At the DD-PBE0 level, Cl on O's site in amorphous In2O3 (at an O site originally bonded to In at 2.12 Å, In at 2.15 Å, In at 2.17 Å, In at 2.47 Å, Fermi level at the conduction band minimum, against ½Cl2 and ½O2) (remark: a learned potential made the glass; not checked against measurements; one site in one model) shows a formation energy (charge +1) of 1.30 eV.